First-principles data

- uncovered (111) face of iridium, band of the antisymmetric N-C stretch of CH3 bonded to N (mixed with the rock of CH3 bonded to N; the lower in wavenumber of 2 such; 3 modes per cell) at the reacting site after the step Hf(NMe2)4 → Hf(NMe2)3* + NMe2*, 1.0 nm² cell: rev-vdW-DF2 (remark: the product may have lower forms) mean length of the stretching bonds 1.472 Å
- dimerized Si(100) slab (2×1 reconstruction, one terminal H per dimer atom), band of the C-C stretch of CH3 bonded to C (mixed with the N-C stretch of CH3 bonded to N; N-C stretch of CH2 bonded to C and N; the 2nd highest in wavenumber of 3 such; one mode per cell) at the reacting site after the step Si-H* + Hf(NEtMe)4 → Si-Hf(NEtMe)3* + HNEtMe, 1.2 nm² cell: rev-vdW-DF2 (remark: the product may have lower forms) mean length of the stretching bonds 1.528 Å
- α-cristobalite SiO₂(101) with a single-silanol density of 4.9 nm⁻², band of the O-H stretch of weakly hydrogen-bonded OH bonded to Si (the higher in wavenumber of 2 such; one mode per cell) at the reacting site after the step Zn-O-H* + HfCl4 → Zn-O-HfCl3* + HCl (earlier: ZnMe2 binds at O-H and loses Me as CH4, then H2O replaces the grafted group's Me with OH, releasing CH4), 1.6 nm² cell: r2SCAN+rVV10 (remark: the product may have lower forms) mean length of the stretching bonds 0.963 Å, Cartesian force constant between the bond's two atoms (along the bond) 49.5 eV/Å², hydrogen-bond length from H to O 2.50 Å
- a-InGaZnO₄ (6.9 OH/nm²), band of the Ga-O stretch of OH bonded to Ga (one mode per cell) at the reacting site before the step O-SnMe3* + H2O → O-SnMe2(OH)* + CH4 (earlier: SnMe4 binds at O-H and loses Me as CH4), 1.2 nm² cell: r2SCAN+rVV10 (remark: one small patch, and a learned potential made the glass) mean length of the stretching bonds 1.829 Å, Cartesian force constant between the bond's two atoms (along the bond) 16.0 eV/Å²
- aminated monoclinic HfO₂(001) with 3.8 bridging NH₂ and 3.8 bridging OH per nm², band of the O-H stretch of hydrogen-bonded OH bonded to two Hf (the lower in wavenumber of 2 such; one mode per cell) at the reacting site after the step N-H* + MoO2Cl2 → N-MoO2Cl* + HCl, 1.1 nm² cell: rev-vdW-DF2 (remark: the product may have lower forms) mean length of the stretching bonds 1.026 Å
- β-Si₃N₄(101̄0) surface terminated with 4.5 NH₂ and 4.5 NH per nm², band of the N-H stretch of NH bonded to two Si (2 modes per cell) at the reacting site after the step N-H* + Hf(NMe2)4 → N-Hf(NMe2)3* + HNMe2, 1.3 nm² cell: r2SCAN+rVV10 (remark: the product may have lower forms) mean length of the stretching bonds 1.012 Å, Cartesian force constant between the bond's two atoms (along the bond) 41.8 eV/Å²
- uncovered (110) face of molybdenum, band of the C-C stretch of CH bonded to two C and Mo (mixed with the bend of CH bonded to two C and two Mo; the 3rd highest in wavenumber of 3 such; one mode per cell) at the reacting site after the step C5H5* → C5H4* + H* (earlier: Cp is adsorbed alone), 1.1 nm² cell: rev-vdW-DF2 (remark: the product may have lower forms) mean length of the stretching bonds 1.439 Å
- bare β-Ga2O3(010), band of the antisymmetric C-H stretch of CH3 bonded to N (the higher in wavenumber of 2 such; 2 modes per cell) at the reacting site after the step SiMe3(NMe2) → SiMe3* + NMe2*, 1.4 nm² cell: DFT (PBEsol) (remark: the product may have lower forms) mean length of the stretching bonds 1.102 Å
- (101̄0) surface of AlN with one NH₂ group bonded to each outermost aluminum and one hydrogen atom to each outermost nitrogen, band of the symmetric Hf-N stretch of NH2 bonded to Hf (one mode per cell) at the reacting site before the step N-H* + N-Hf(NH2)3* → (N)2Hf(NH2)2* + NH3 (earlier: HfCl4 binds at N-H and loses Cl as HCl, then NH3 replaces the grafted group's Cl with NH2, releasing HCl (three times)), 0.9 nm² cell: DFT (PBEsol) (remark: another conformer than in r2SCAN+rVV10) mean length of the stretching bonds 2.061 Å
- uncovered (111) face of aluminum, band of the symmetric Al-O stretch of O bonded to three Al (mixed with the motion of the slab's own bonds; one mode per cell) at the reacting site after the step MoO2Cl2 → MoOCl2* + O*, 1.1 nm² cell: DFT (PBEsol) (remark: the product may have lower forms) mean length of the stretching bonds 1.837 Å
- uncovered (0001) face of ruthenium, band of the antisymmetric C-H stretch of CH3 bonded to Al (2 modes per cell) at the reacting site after the step AlMe3 → AlMe2* + Me*, 1.0 nm² cell: rev-vdW-DF2 (remark: the product may have lower forms) mean length of the stretching bonds 1.103 Å
- (SH + H)/Ge(100)-(2×1) with one pair on every dimer and all pairs oriented alike along the row, band of the S-H stretch of weakly hydrogen-bonded SH bonded to Ge (one mode per cell) at the reacting site before the step S-H* + HfCl4 → S-HfCl3* + HCl, 1.3 nm² cell: DFT (PBEsol) mean length of the stretching bonds 1.370 Å
- bare Rh(111), band of the symmetric N-H stretch of NH2 bonded to two Rh (2 modes per cell) at the reacting site after the step N2H4 → NH2* + NH2* (N2H4 dissociates at its N-N bond), 1.0 nm² cell: rev-vdW-DF2 (remark: the product may have lower forms) mean length of the stretching bonds 1.027 Å
- clean Si₀.₅Ge₀.₅(001) with the 2×1 reconstruction, band of the Si-H stretch of SiH bonded to two Ge and Si (one mode per cell) at the reacting site after the step SiH3CH3(g) → SiH2CH3* + H* (at the two atoms of one dimer (bare Si and bare Si)), 2.5 nm² cell: rev-vdW-DF2 (remark: the product may have lower forms) mean length of the stretching bonds 1.508 Å
- hydroxylated m-ZrO₂(001) (7.5 μ-OH per nm²), band of the antisymmetric Zr-O stretch of OH bonded to two Zr (2 modes per cell) at the reacting site after the step O-H* + HfCl4 → O-HfCl3* + HCl, 1.1 nm² cell: r2SCAN+rVV10 (remark: the product may have lower forms) mean length of the stretching bonds 2.117 Å, Cartesian force constant between the bond's two atoms (along the bond) 6.1 eV/Å²
- zincblende ZnS(110) surface with one H₂S adsorbed per surface Zn atom and 1/3 of the molecules dissociated to SH + H, band of the S-H stretch of weakly hydrogen-bonded SH bonded to three Zn (one mode per cell) at the reacting site after the step S-H* + HfCl4 → S-HfCl3* + HCl, 1.2 nm² cell: DFT (PBEsol) (remark: the product may have lower forms) mean length of the stretching bonds 1.389 Å
- 4H-SiC(0001) with each surface Si atom singly terminated by hydrogen, band of the antisymmetric C-H stretch of CH3 bonded to N (the 2nd highest in wavenumber of 3 such; 3 modes per cell) at the reacting site after the step Si-H* + Hf(NMe2)4 → Si-Hf(NMe2)3* + HNMe2, 1.0 nm² cell: DFT (PBEsol) (remark: the product may have lower forms) mean length of the stretching bonds 1.107 Å
- hexagonal La₂O₃(0001) hydroxylated to 10.0 OH groups per nm², band of the O-H stretch of OH bonded to three La (3 modes per cell) at the reacting site before the step O-H* + HfCl4 → O-HfCl3* + HCl, 1.2 nm² cell: DFT (PBEsol) (remark: one of several forms of this termination) mean length of the stretching bonds 0.971 Å